{"formula": "dried amorphous SiO2, with strained, exposed Si and 1.4 free OH per nm²", "case": "reaction O-H* + Ge2H6 → O-GeH2(GeH3)* + H2, 1.45 nm² cell", "xc": "HSE06-D3(BJ)//r2SCAN+rVV10", "remark": "r2SCAN+rVV10 missed its lab check on barriers; one patch of a glass that a learned potential made; the slab has a lower form", "activation barrier from the adsorbed state [eV]": 2.10, "transition-state energy relative to the separated reactants [eV]": 1.41}
{"formula": "wurtzite-type AlN with magnesium substituted on 16.7% and hafnium on 16.7% of the cation sites", "case": "stress-free, single Al₃₂Mg₈Hf₈N₄₈ special quasirandom structure, collective polarization reversal through the hexagonal-BN-like intermediate", "xc": "HSE06 on r2SCAN+rVV10 geometries", "remark": "not checked against measurements", "polarisation switching barrier [meV per formula unit]": 99.6}
{"formula": "reaction Ru(EtCp)2(g) + SiCl4(g) + H2(g) → RuSi(s) + 2 cyclo[C(CHCH3)CHCHCHCH](g) + 4 HCl(g)", "xc": "r2SCAN+rVV10//rev-vdW-DF2", "remark": "this method missed its lab check, putting depositions too far uphill", "reaction energy from total electronic energies [eV]": 4.66, "reaction free energy at 200 °C with each gas at 1 bar [eV]": 1.92, "reaction free energy at 300 °C with each gas at 1 bar [eV]": 1.42, "reaction free energy at 400 °C with each gas at 1 bar [eV]": 0.91}
{"formula": "bare (0001)-oriented α-Al₂O₃ substrate", "case": "ordered monolayer of the phosphonic acid C12H11O3P (R-PO(OH)2 → RPO3H* + H*, R = biphenyl-4-yl, H* on a surface anion), molecules packed at 2.56 per nm², 1 to a cell", "xc": "rev-vdW-DF2", "remark": "this kind of calculation missed its lab check; such changes were mostly too negative; protons moved, so the layer isn't quite the equation's product; includes a rearrangement of the surface", "surface-dipole contribution to the work function change on coating (vacuum-level step, no band bending) [eV]": -0.65}
{"formula": "Mo(OH)N on Mo/N-terminated β-Mo₂N(001)", "xc": "rev-vdW-DF2", "adsorbate net charge from Bader charge analysis [e]": -0.78, "adsorption-induced work function shift Δφ for a surface area of 1.08 nm² per adsorbate [eV]": 0.03, "highest harmonic wavenumber of the adsorbate [cm^-1]": 3698}
{"formula": "bare GaN (10-10) substrate", "case": "Br atom (bonded to Ga of the surface) of reacted HBr (split into Br (on Ga) and H (on N)), adsorbate coverage of 1.01 per nm²", "xc": "r2SCAN+rVV10", "remark": "other products may be lower", "Br(adsorbate)-Ga(surface) bond distance [angstrom]": 2.32, "height h above the top non-H atom of the adsorbate-free slab [angstrom]": 2.3}
{"formula": "interstitial Be in amorphous SiO₂", "case": "q = +1, EF = Eg/2 above the VBM, average of the lowest-energy sites of all cells", "xc": "PBEsol on r2SCAN geometries", "remark": "not checked against measurements; a learned potential made the glass; charge or spin leaves the guest in some cells", "solution energy with bulk beryllium as the reference state [eV]": 1.42, "solution energy (atomic Be reference) [eV]": -2.56}
{"formula": "gaseous HfHF", "case": "name: fluorohydridohafnium", "xc": "B2GP-PLYP-D3(BJ)//ωB97X-D3(BJ)", "electronic energy difference (triplet minus singlet) [eV]": 0.31}